Calculations on triclinic lithium lanthanum tungstate (LiLaW₂O₈) [P1, triclinic] with r2SCAN yield a highest vibration at Γ, without the longitudinal shift of 935 cm⁻¹, a strongest Raman line between 120 and 400 cm⁻¹ of 329 cm⁻¹, a scattering efficiency of the strongest Raman line between 120 and 400 cm⁻¹ of 84.5 10⁻⁹ per cm and steradian, a scattering efficiency of all the Raman lines between 120 and 400 cm⁻¹, longitudinal ones aside of 369.4 10⁻⁹ per cm and steradian and a share of the strongest Raman line between 120 and 400 cm⁻¹ in the spectrum's area of 8 %.
With r2SCAN, we obtain for rhombohedral Li₂OsSi [R3̄m, rhombohedral] a highest vibration at Γ, without the longitudinal shift of 518 cm⁻¹, a lowest optical vibration of 112 cm⁻¹ and a root-mean-square frequency of the vibrations of 345 cm⁻¹.
Calculations on orthorhombic Cs₂MgSe₂ [Ibam, orthorhombic] with r2SCAN yield a highest vibration at Γ, without the longitudinal shift of 322 cm⁻¹, a frequency of the strongest Raman line of 83 cm⁻¹, a scattering efficiency of the strongest Raman line above 50 cm⁻¹ of 78.3 10⁻⁹ per cm and steradian, a scattering efficiency of all the Raman lines above 50 cm⁻¹, longitudinal ones aside of 342.7 10⁻⁹ per cm and steradian and a share of the strongest Raman line in the spectrum's area of 23 %.
Calculations on orthorhombic germanium difluoride (GeF₂) [P2₁2₁2₁, orthorhombic] with r2SCAN+rVV10 yield a highest vibration at Γ, without the longitudinal shift of 549 cm⁻¹, a strongest Raman line between 120 and 400 cm⁻¹ of 149 cm⁻¹, a scattering efficiency of the strongest Raman line between 120 and 400 cm⁻¹ of 27.5 10⁻⁹ per cm and steradian, a scattering efficiency of all the Raman lines between 120 and 400 cm⁻¹, longitudinal ones aside of 144.2 10⁻⁹ per cm and steradian and a share of the strongest Raman line between 120 and 400 cm⁻¹ in the spectrum's area of 9 %.
Calculations on trigonal MgGa₂Br₈ [P3̄m1, trigonal] with r2SCAN+rVV10 yield a highest vibration at Γ, without the longitudinal shift of 326 cm⁻¹, a frequency of the strongest Raman line of 206 cm⁻¹, a scattering efficiency of the strongest Raman line above 50 cm⁻¹ of 428.9 10⁻⁹ per cm and steradian, a scattering efficiency of all the Raman lines above 50 cm⁻¹, longitudinal ones aside of 887.7 10⁻⁹ per cm and steradian and a share of the strongest Raman line in the area of all above 50 cm⁻¹, longitudinal ones aside of 48 %.
Calculations on orthorhombic strontium bromide iodide (SrIBr) [Pnma, orthorhombic] with r2SCAN+rVV10 yield a highest vibration at Γ, without the longitudinal shift of 139 cm⁻¹, a strongest Raman line between 120 and 400 cm⁻¹ of 130 cm⁻¹, a scattering efficiency of the strongest Raman line between 120 and 400 cm⁻¹ of 2.6 10⁻⁹ per cm and steradian, a scattering efficiency of all the Raman lines between 120 and 400 cm⁻¹, longitudinal ones aside of 8.8 10⁻⁹ per cm and steradian and a share of the strongest Raman line between 120 and 400 cm⁻¹ in the spectrum's area of 10 %.
With PBEsol, we obtain for La2Ni2I [P63/mmc] a highest vibration at Γ, without the longitudinal shift of 236 cm⁻¹.
With r2SCAN+rVV10, we obtain for tetragonal CsCaP [P4/nmm, tetragonal] a highest vibration at Γ, without the longitudinal shift of 251 cm⁻¹, a frequency of the strongest Raman line of 70 cm⁻¹, a scattering efficiency of the strongest Raman line above 50 cm⁻¹ of 603.7 10⁻⁹ per cm and steradian, a scattering efficiency of all the Raman lines above 50 cm⁻¹, longitudinal ones aside of 1142.1 10⁻⁹ per cm and steradian and a share of the strongest Raman line in the area of all above 50 cm⁻¹, longitudinal ones aside of 53 %.
With r2SCAN, we obtain for orthorhombic rubidium pentafluoroantimonate (Rb₂SbF₅) [Cmcm, orthorhombic] a highest vibration at Γ, without the longitudinal shift of 541 cm⁻¹, a strongest Raman line between 120 and 400 cm⁻¹ of 383 cm⁻¹, a scattering efficiency of the strongest Raman line between 120 and 400 cm⁻¹ of 12.2 10⁻⁹ per cm and steradian, a scattering efficiency of all the Raman lines between 120 and 400 cm⁻¹, longitudinal ones aside of 36.4 10⁻⁹ per cm and steradian and a share of the strongest Raman line between 120 and 400 cm⁻¹ in the spectrum's area of 13 %.
With r2SCAN, we obtain for scheelite-type NaLaMo2O8 [I-4] a highest vibration at Γ, without the longitudinal shift of 904 cm⁻¹, a strongest Raman line between 120 and 400 cm⁻¹ of 318 cm⁻¹, a scattering efficiency of the strongest Raman line between 120 and 400 cm⁻¹ of 187.0 10⁻⁹ per cm and steradian, a scattering efficiency of all the Raman lines between 120 and 400 cm⁻¹, longitudinal ones aside of 609.5 10⁻⁹ per cm and steradian and a share of the strongest Raman line between 120 and 400 cm⁻¹ in the spectrum's area of 14 %.
Calculations on tetragonal sodium tetrafluorobromate(III) (NaBrF₄) [I4/mcm, tetragonal] with r2SCAN yield a highest vibration at Γ, without the longitudinal shift of 515 cm⁻¹, a strongest Raman line between 120 and 400 cm⁻¹ of 125 cm⁻¹, a scattering efficiency of the strongest Raman line between 120 and 400 cm⁻¹ of 93.2 10⁻⁹ per cm and steradian, a scattering efficiency of all the Raman lines between 120 and 400 cm⁻¹, longitudinal ones aside of 155.5 10⁻⁹ per cm and steradian and a share of the strongest Raman line between 120 and 400 cm⁻¹ in the spectrum's area of 13 %.
Calculations on orthorhombic ordered Cs₁.₅K₀.₅Te [Cmcm, orthorhombic] with r2SCAN yield a highest vibration at Γ, without the longitudinal shift of 163 cm⁻¹.
Calculations on monoclinic lithium ditellurite (Li₂Te₂O₅) [P2₁/c, monoclinic] with r2SCAN+rVV10 yield a highest vibration at Γ, without the longitudinal shift of 787 cm⁻¹, a strongest Raman line between 120 and 400 cm⁻¹ of 335 cm⁻¹, a scattering efficiency of the strongest Raman line between 120 and 400 cm⁻¹ of 101.7 10⁻⁹ per cm and steradian, a scattering efficiency of all the Raman lines between 120 and 400 cm⁻¹, longitudinal ones aside of 454.9 10⁻⁹ per cm and steradian and a share of the strongest Raman line between 120 and 400 cm⁻¹ in the spectrum's area of 8 %.